Calculated properties

compound & space group & system & method & remark & result \\
\hline
reaction Ru(C2H5)Cp(CO)2* → Ru(cyclo[CCHCHCHCH])(C2H5)(CO)2* + H* on Ru(0001) precovered with 3.1 C2H5 per nm² & - & 1.59 nm² cell & harmonic transition-state theory on rev-vdW-DF2 & this method missed its lab check on clean surfaces' barriers; may be too fast, as any rise to the separated fragments isn't counted & log10(k$_{f}$/s⁻¹) at 200 °C 8.3; log10(k$_{f}$/s⁻¹) at 300 °C 9.1; log10(k$_{f}$/s⁻¹) at 400 °C 9.7; log10 of the reactive sticking probability at 300 °C, assuming no blocking by the layer 0.0 \\
hydroxylated monoclinic HfO$_{2}$(-111) surface (2.3 terminal OH/nm², 2.3 bridging OH/nm²) & - & C atom (in C6H15HfN2; bonded to 2 H, N and C) of the adsorbed product of the step O-Hf(NEtMe)3* → O-Hf(NEtMe)(NMeCHMe)* + HNEtMe (earlier: Hf(NEtMe)4 binds at O-H and loses NEtMe as HNEtMe), coverage 0.76 per nm² & r²SCAN ΔSCF on r²SCAN+rVV10 geometries & its lab check passed, but had no case like this; the product may have lower forms & binding energy E$_{b}$ of the carbon 1s level with respect to the vacuum level of the surface without adsorbates (calibrated to one measured line) 290.74 eV \\
amorphous In-Ga oxide (In:Ga = 2:1) & - & In atom (bonded to 6 O; to 5 O without the defect; 3.36 Å from the defect) at an O vacancy (charge 0; the missing O was bonded to 1 In and 2 Ga; nearest metals In at 1.7 Å, Ga at 1.8 Å, Ga at 2.5 Å, Ga at 3.3 Å and In at 3.4 Å) & r2SCAN & not checked against measurements; a learned potential made the glass; includes a lasting rearrangement of the glass; with the core hole its sign may differ & initial-state In 1s core-level binding energy shift relative to the In average in the defect-free film 0.53 eV; ΔE$_{B}$(In 1s, initial state) with respect to the same site in the defect-free cell -0.07 eV \\
α-quartz SiO2 & P3221 & As on Si's site next to interstitial F, in its lowest form at each charge & HSEsol & not checked against measurements & Ω$_{rel}$ for q = +1 with E$_{F}$ at the valence-band maximum 2.3 Å³; relaxation volume at charge +1, Fermi level at the bottom of the conduction band 19.0 Å³ \\
CHCO on Mo(321) & - & - & rev-vdW-DF2 & this method missed its lab check & formation energy relative to CH$_{4}$(g), H$_{2}$O(g) and H$_{2}$(g) 0.94 eV \\
acetic acid/Ir(111) adsorption system with a clean substrate surface & - & coverage 0.98 per nm², intact & vdW-DF2 & - & length of the shortest adsorbate-to-surface O-Ir bond 2.29 angstrom \\
gas-phase dissociative ionization e⁻ + WO2(OEt)2 → WO(OEt)2 + O⁺ + 2 e⁻ & - & - & ωB97M-V//ωB97X-D3(BJ) & not checked against measurements & thermochemical threshold at 0 K 20.53 eV \\
Si-doped wurtzite Al$_{0.75}$Sc$_{0.25}$N with Si on 6.25% of cation sites and charge-compensating vacancies on 2.08% of cation sites & - & (0001) film at +2% biaxial strain, one quasi-random Al32Sc12Si3N48 cell, single domain & r2SCAN & not checked against measurements & C$_{11}$ 299 GPa; C$_{12}$ 122 GPa; C$_{13}$ 113 GPa; C$_{33}$ 198 GPa; C$_{44}$ 112 GPa \\
the reaction AlCl2F* → AlClF* + Cl* on Al-terminated Al3Ti(110) & - & - & harmonic transition-state theory on RPBE//rev-vdW-DF2 & - & log10(k$_{f}$/s⁻¹) at 200 °C 9.8; log10(k$_{f}$/s⁻¹) at 300 °C 10.3; log10(k$_{f}$/s⁻¹) at 400 °C 10.7; log10 k$_{b}$ (s⁻¹ per site, unit coverages) at 300 °C 11.7; log10 of the probability of reaction per surface impingement from the gas at 300 °C 0.0 \\
single-layer MoS$_{2}$ & - & one impact of a neutral 15 eV Ar atom, incident along the normal, aimed at a point 0.1 Å from the highest Mo atom, on a line that passes 1.77 Å from S at the top and 1.80 Å from S at the top, slab at 0 K, depths below the host's highest atom, negative above it & r²SCAN molecular dynamics & one trajectory, not a mean & instantaneous slab kinetic energy (t = 1.3 fs) 0.00 eV; instantaneous slab kinetic energy (t = 8.9 fs) 0.00 eV; instantaneous slab kinetic energy (t = 16.7 fs) 0.02 eV; instantaneous slab kinetic energy (t = 25.1 fs) 0.32 eV; instantaneous slab kinetic energy (t = 31.5 fs) 1.37 eV; instantaneous slab kinetic energy (t = 43.4 fs) 3.88 eV \\
boron-doped wurtzite GaN (8.33% of cation sites) & - & (0001) film at -3% biaxial strain, one quasi-random Ga44B4N48 cell, single domain & r2SCAN & not checked against measurements & piezoelectric constant e$_{31}$ -0.69 C/m²; piezoelectric constant e$_{15}$ -0.43 C/m²; e31,f -0.67 C/m² \\
Ag & #225 & freestanding 4.98 nm (111) film, 21 atomic layers, 300 K, current along [10-1] & RPBE on rescaled r²SCAN geometries & not checked against measurements & Sharvin conductance per unit width 56.0 G₀/nm; G$_{ballistic}$/A 0.850 ×10¹⁵ S/m²; Sharvin conductance per unit area relative to the bulk value 0.981; σ/σ$_{bulk}$ in the constant relaxation time approximation with τ = τ$_{bulk}$ 0.953 \\
amorphous In-Ga-Zn-O (In:Ga:Zn = 1:4:1) & - & In atom (bonded to 6 O; 2.23 Å from the defect) at an O vacancy (charge 0; the missing O was bonded to 1 In and 2 Ga; nearest metals Ga at 1.3 Å, Ga at 1.6 Å, In at 2.2 Å, In at 3.4 Å and Ga at 3.4 Å) & r2SCAN & not checked against measurements; a learned potential made the glass; with the core hole its sign may differ & initial-state In 1s core-level binding energy shift relative to the In average in the defect-free film 0.02 eV; ΔE$_{B}$(In 1s, initial state) with respect to the same site in the defect-free cell 0.34 eV \\
isolated system of one neutral potassium atom and one neutral krypton atom & - & lowest electronic state found, relative to the separate atoms & scalar-relativistic MP2 & not checked against measurements & E$_{int}$ at R = 0.9 Å 206.8 eV; E$_{int}$ at R = 1 Å 140.5 eV; E$_{int}$ at R = 1.1 Å 97.32 eV; E$_{int}$ at R = 1.2 Å 69.61 eV; E$_{int}$ at R = 1.3 Å 50.82 eV; E$_{int}$ at R = 1.4 Å 37.70 eV \\
atomic hydrogen on clean p(2×2)-reconstructed Ge(100) with asymmetric dimers & - & coverage 0.78 per nm² & RPBE-D3//r²SCAN+rVV10 & the same calculation in r2SCAN+rVV10 missed its lab check & adsorption energy (negative if bound) -2.42 eV; adsorption energy relative to ½ H$_{2}$ -0.13 eV \\
GaN(0001), with three F for every four top Ga atoms & - & reaction Ga* + F* + Hhfac(g) → Ga(hfac)* + HF(g) at a top Ga atom (originally bonded to 3 N and 3 F), 1.40 nm² cell & ωB97M-V//r²SCAN+rVV10 & not checked against measurements; the polar slab has an unscreened field & energy change on ligand uptake -1.50 eV \\
the gas-phase reaction Al(CH3CH(CH2)CH3)2F → Al(CH3CH(CH2)CH3)(CH3)F + CH3CHCH2 & - & - & ωB97M(2)//PBE0-D3(BJ) & not checked against measurements & enthalpy change for the reaction at 298 K 79.3 kJ mol⁻¹ \\
adsorbate-free Cu(111) & - & C atom (in C2H5; bonded to 3 H and C) of reacted ZnEt2 (split into C2H5Zn (on Cu) and C2H5 (on Cu)), coverage 0.67 per nm² & r²SCAN ΔSCF on r²SCAN+rVV10 geometries & not checked against measurements; other products may be lower & C 1s XPS chemical shift from C bound to 3 H and one C in gas-phase Zn(C2H5)2, with the work function of the surface before adsorption added -1.18 eV; initial-state part of the C 1s shift (relative to C bonded to 3 H and C in gaseous ZnEt2, after adding the adsorbate-free surface's work function) 1.18 eV; final-state (screening) part of the C 1s shift (relative to C bonded to 3 H and C in gaseous ZnEt2, after adding the adsorbate-free surface's work function) -2.36 eV \\
bare TiN(100) & - & reaction MoCl5 → MoCl4* + Cl* at a full inhibitor layer of thiophene (bound by thiophene → C4H3S* + ½ H2; 3.9 per nm²), less one molecule per cell,, 1.78 nm² cell & rev-vdW-DF2//r²SCAN+rVV10 & not checked against measurements; its electronic state is in doubt & transition-state energy referenced to the reactants at infinite separation -2.85 eV; increase in TS energy caused by the inhibitor, relative to the uninhibited surface, each at its best site 1.98 eV; ΔE$_{rxn}$ (separated reactants → adsorbed products) -3.45 eV \\
5-layer WSe$_{2}$ slab with the stacking sequence AbA-BaB-AcA-BaB-AbA & - & sites lettered from the bottom, anions in capitals & LDA & not checked against measurements & computed bandgap energy 0.96 eV \\
formation of the LuI$_{2}$⁺/I⁻ ion pair in electron collisions with free LuI$_{3}$ molecules & - & - & r²SCAN-D4//ωB97X-D3(BJ) & not checked against measurements & thermochemical threshold at 0 K 7.57 eV \\
tetragonal-phase (P4mm) BaTiO$_{3}$(001) with RuO$_{2}$-terminated SrRuO$_{3}$(001) top and bottom contacts shorted together & - & 17 cation planes thick, ending in BaO, cubic perovskite SrRuO3 strained to fit the film, abrupt single-domain model & r²SCAN+rVV10 & not checked against measurements & polarization perpendicular to the film for the geometry of its central layers, taken at zero electric field 21.2 μC/cm²; out-of-plane strain at the film centre with respect to bulk constrained to the same in-plane lattice -1.0 %; bulk value of the average out-of-plane cation–anion polar shift 0.14 angstrom \\
gas-phase reaction Ta(CF3)Cl4 → TaCl4 + CF3 & - & - & a collision-limit estimate on ωB97M-V//PBE0-D3(BJ) & not checked against measurements & upper bound on log10(k∞/s⁻¹) at 200 °C -2.7; upper bound on log10(k∞/s⁻¹) at 300 °C 1.1; upper bound on log10(k∞/s⁻¹) at 400 °C 3.7 \\
B-doped zinc-blende Al$_{0.75}$Sc$_{0.25}$N (4.17% of cations replaced) & - & stress-free, one quasi-random Al34Sc12B2N48 cell & r²SCAN+rVV10 & the same calculation in HSE06 missed its lab check & computed bandgap energy (counting any defect levels) 3.18 eV \\